[r2SCAN] HfTaB4 (R-3m): shear modulus = 249 GPa, Young's modulus = 574 GPa